We ran PBE0-D3(BJ)//ωB97X-D3(BJ) on the gas-phase dissociative electron attachment e⁻ + GeH3(SiMe3) → GeH3⁻ + SiMe3 (remark: not checked against measurements) and found that its 0 K thermochemical limit for the reaction is 1.59 eV.
We ran B2GP-PLYP-D3(BJ)//ωB97X-D3(BJ) on the gas-phase dissociative electron attachment e⁻ + TaF5(NHMe2) → TaF4(NHMe2) + F⁻ (remark: not checked against measurements) and found that its 0 K thermochemical limit for the reaction is 3.00 eV.
When the gas-phase electron-impact dissociative ionization e + InCl₂(NH₃) → InCl(NH₃)⁺ + Cl + 2e is calculated with B2GP-PLYP-D3(BJ)//ωB97X-D3(BJ) (remark: not checked against measurements), the 0 K thermochemical limit for the reaction is 10.37 eV.
We ran PBE0-D3(BJ)//ωB97X-D3(BJ) on the gas-phase dissociative ionization e⁻ + EtNH2 → CH3CHNH2 + H⁺ + 2 e⁻ (parent molecule: ethylamine) and found that its 0 K thermochemical limit for the reaction is 17.32 eV.
We ran B2GP-PLYP-D3(BJ)//ωB97X-D3(BJ) on the gas-phase dissociative electron attachment e⁻ + Si(NEt2)2 → Si(NEt2)⁻ + NEt2 (remark: not checked against measurements; a ground state's spin is unsure) and found that its 0 K thermochemical limit for the reaction is 3.39 eV.
We ran CCSD(T)//ωB97X-D3(BJ) on the gas-phase dissociative electron attachment e⁻ + RhCl(OH) → Rh(OH)⁻ + Cl (remark: not checked against measurements; a ground state's spin is unsure) and found that its 0 K thermochemical limit for the reaction is 2.41 eV.
When the gas-phase dissociative electron attachment e⁻ + SnMe(NH2) → Sn(NH2) + CH3⁻ is calculated with ωB97M-V//ωB97X-D3(BJ) (remark: not checked against measurements), the 0 K thermochemical limit for the reaction is 2.42 eV.
We ran r²SCAN-D4//ωB97X-D3(BJ) on the gas-phase dissociative ionization e⁻ + TaPhF4 → TaF4 + Ph⁺ + 2 e⁻ (remark: not checked against measurements) and found that its 0 K thermochemical limit for the reaction is 11.61 eV.
We ran PBE0-D3(BJ)//ωB97X-D3(BJ) on gas-phase negative ion formation via e⁻ + Nb(O)H₂ → Nb(O)H⁻ + H (remark: not checked against measurements; a ground state's spin is unsure) and found that its 0 K thermochemical limit for the reaction is 1.66 eV.
When the gas-phase ion-pair formation e⁻ + NHMe → CH2=NH⁺ + H⁻ + e⁻ (parent molecule: methylaminyl radical) is calculated with r²SCAN-D4//ωB97X-D3(BJ) (remark: not checked against measurements), the 0 K thermochemical limit for the reaction is 10.46 eV.
We ran r²SCAN-D4//ωB97X-D3(BJ) on the gas-phase dissociative electron attachment e⁻ + MoO2Cl2(SMe2) → MoO2Cl(SMe2) + Cl⁻ (remark: not checked against measurements) and found that its 0 K thermochemical limit for the reaction is -0.01 eV.
When the gas-phase electron-impact dissociative ionization e + NF₂Cl → NF₂⁺ + Cl + 2e is calculated with r²SCAN-D4//ωB97X-D3(BJ) (remark: not checked against measurements), the 0 K thermochemical limit for the reaction is 13.15 eV.
We ran r²SCAN-D4//ωB97X-D3(BJ) on the Co⁺ + F + 2e⁻ channel of gas-phase CoF electron ionization (remark: not checked against measurements; a ground state's spin is unsure) and found that its 0 K thermochemical limit for the reaction is 12.67 eV.
We ran PBE0-D3(BJ)//ωB97X-D3(BJ) on the gas-phase dissociative electron attachment e⁻ + Fe(allyl)2 → Fe(allyl)⁻ + allyl (remark: not checked against measurements) and found that its 0 K thermochemical limit for the reaction is 2.25 eV.
We ran PBE0-D3(BJ)//ωB97X-D3(BJ) on the process GeO(g) + e⁻ → Ge(g) + O⁺(g) + 2e⁻ (remark: not checked against measurements; an atom's spin-orbit lowering may be too small) and found that its 0 K thermochemical limit for the reaction is 20.29 eV.
When dissociative electron ionisation of an isolated TeO₂Cl₂ molecule giving neutral TeOCl₂, O⁺ and 2 outgoing electrons is calculated with r²SCAN-D4//ωB97X-D3(BJ) (remark: not checked against measurements), the 0 K thermochemical limit for the reaction is 15.79 eV.
We ran PBE0-D3(BJ)//ωB97X-D3(BJ) on the gas-phase dissociative electron attachment e⁻ + GeCl3I → GeCl2I⁻ + Cl (remark: not checked against measurements) and found that its 0 K thermochemical limit for the reaction is -0.12 eV.
We ran r²SCAN-D4//ωB97X-D3(BJ) on the gas-phase dissociative ionization e⁻ + IrCp(CO)(N2) → IrCp(N2)⁺ + CO + 2 e⁻ (remark: not checked against measurements) and found that its 0 K thermochemical limit for the reaction is 9.86 eV.
When the gas-phase dissociative ionization e⁻ + WHCl3 → WHCl2 + Cl⁺ + 2 e⁻ is calculated with B2GP-PLYP-D3(BJ)//ωB97X-D3(BJ) (remark: not checked against measurements), the 0 K thermochemical limit for the reaction is 17.25 eV.
We ran r²SCAN-D4//ωB97X-D3(BJ) on gas-phase negative ion formation via e⁻ + FeH₂(CO)₄ → FeH(CO)₄⁻ + H (remark: not checked against measurements; the double hybrid and the other functionals disagree) and found that its 0 K thermochemical limit for the reaction is -0.05 eV.
When the gas-phase dissociative ionization e⁻ + CFBr3 → CFBr2⁺ + Br + 2 e⁻ is calculated with PBE0-D3(BJ)//ωB97X-D3(BJ), the 0 K thermochemical limit for the reaction is 10.46 eV.
When the gas-phase dissociative ionization e⁻ + MoOCl(OEt) → MoOCl + OEt⁺ (rearranged) + 2 e⁻ is calculated with PBE0-D3(BJ)//ωB97X-D3(BJ) (remark: not checked against measurements), the 0 K thermochemical limit for the reaction is 10.37 eV.
We ran r²SCAN-D4//ωB97X-D3(BJ) on the gas-phase ion-pair formation e⁻ + AlMe3(PH3) → AlMe3⁻ + PH3⁺ + e⁻ (remark: not checked against measurements) and found that its 0 K thermochemical limit for the reaction is 10.06 eV.
We ran PBE0-D3(BJ)//ωB97X-D3(BJ) on the gas-phase dissociative electron attachment e⁻ + SiH2(OH2) → SiH(OH2) + H⁻ (remark: not checked against measurements) and found that its 0 K thermochemical limit for the reaction is 2.55 eV.
When the electron-attachment-induced cleavage of vapor-phase HfCl₄(PH₃) into neutral HfCl₃(PH₃) and the atomic chlorine anion is calculated with r²SCAN-D4//ωB97X-D3(BJ) (remark: not checked against measurements), the 0 K thermochemical limit for the reaction is 1.49 eV.
When the gas-phase ion-pair formation e⁻ + PdMe2 → PdMe⁺ + CH3⁻ + e⁻ is calculated with ωB97M-V//ωB97X-D3(BJ) (remark: not checked against measurements), the 0 K thermochemical limit for the reaction is 9.79 eV.
When ion-pair production in the gas phase (e + CH₃CHF₂ → CHF₂⁺ + CH₃⁻ + e) (parent molecule: 1,1-difluoroethane) is calculated with PBE0-D3(BJ)//ωB97X-D3(BJ) (remark: not checked against measurements), the 0 K thermochemical limit for the reaction is 12.84 eV.
We ran ωB97M-V//ωB97X-D3(BJ) on the gas-phase ion-pair dissociation e⁻ + CHClBr → CHCl⁺ + Br⁻ + e⁻ (remark: not checked against measurements) and found that its 0 K thermochemical limit for the reaction is 8.77 eV.
When the gas-phase dissociative electron attachment e⁻ + Co(CO)2(NO)(OH2) → Co(CO)(NO)(OH2)⁻ (as loosely held pieces) + CO is calculated with PBE0-D3(BJ)//ωB97X-D3(BJ) (remark: not checked against measurements), the 0 K thermochemical limit for the reaction is 0.08 eV.
We ran r²SCAN-D4//ωB97X-D3(BJ) on the process CF(g) + e⁻ → C(g) + F⁺(g) + 2e⁻ (remark: not checked against measurements) and found that its 0 K thermochemical limit for the reaction is 23.27 eV.
We ran PBE0-D3(BJ)//ωB97X-D3(BJ) on the gas-phase ion-pair formation e⁻ + MoO2(Me-amd) → MoO2⁻ + Me-amd⁺ (rearranged) + e⁻ (Me-amd: N,N'-dimethylacetamidinato) (remark: not checked against measurements) and found that its 0 K thermochemical limit for the reaction is 11.16 eV.
We ran ωB97M-V//ωB97X-D3(BJ) on ion-pair production in the gas phase (e + Nb(SH)₃ → Nb(SH)₂⁺ + SH⁻ + e) (remark: not checked against measurements; the neutral has a lower form) and found that its 0 K thermochemical limit for the reaction is 8.60 eV.